Calculated properties

We ran DFT-PBEsol on a (110) film of CrZn4 (around 13 Å thick, {210} surface in the parent cubic setting, substitutional Cd on the outermost Zn sites) and found that its average nearest-neighbor distance is 2.625 Å, its out-of-plane distance between the outermost atoms is 11.96 Å and its dNN between a substituted site and the rest of the film is 2.728 Å.
We ran DFT-PBEsol on the (010) facet of orthorhombic SrAuP in Cmc21 (11.5 Å thick layer) and found that its average nearest-neighbor distance is 2.598 Å, its vertical distance between the film's topmost and bottommost nuclei is 11.18 Å and its minimum nearest-neighbour distance is 2.342 Å.
When the (100) facet of monoclinic niobium diarsenide in C2/m (8.1 Å thick layer) is calculated with DFT-r2SCAN, the average nearest-neighbor distance is 2.623 Å, the vertical distance between the film's topmost and bottommost nuclei is 6.648 Å and the minimum nearest-neighbour distance is 2.557 Å.
When the (11-20) facet of rhombohedral RhPt3 in R-3m (4.1 Å thick layer) is calculated with DFT-r2SCAN, the average nearest-neighbor distance is 2.607 Å, the vertical distance between the film's topmost and bottommost nuclei is 2.618 Å and the minimum nearest-neighbour distance is 2.421 Å.
We ran DFT-PBEsol on a (100) film of Ni2AuZn (about 8 Å thick (on the ordered crystal's own axes), with Ag for the outermost Au) (remark: doubtful: the cells may differ in a second way, such as a distortion that only some of them made, so their differences needn't come from the stated change) and found that its average nearest-neighbor distance is 2.472 Å, its out-of-plane distance between the outermost atoms is 7.291 Å and its dNN between a substituted site and the rest of the film is 2.584 Å.
We ran DFT-PBEsol on the (0001) surface of BaAu3Bi3 in P63/m (4.8 Å film) and found that its average nearest-neighbor distance is 2.877 Å, its vertical distance between the film's topmost and bottommost nuclei is 3.897 Å and its minimum nearest-neighbour distance is 2.818 Å.
We ran DFT-r2SCAN on the (11-20) surface of IrPt2Sn4 in R-3m (10.6 Å film) and found that its average nearest-neighbor distance is 2.647 Å, its vertical distance between the film's topmost and bottommost nuclei is 8.987 Å and its minimum nearest-neighbour distance is 2.599 Å.
When the (10-10) facet of hexagonal BaSr2Au6 in P6/mmm (21.4 Å thick layer) is calculated with DFT-r2SCAN, the average nearest-neighbor distance is 2.954 Å, the vertical distance between the film's topmost and bottommost nuclei is 19.23 Å and the minimum nearest-neighbour distance is 2.732 Å.